formula, space group, functional, E_form [eV per atom]
monoclinic Ag5Ir2, C2/m, r2SCAN+rVV10, 0.35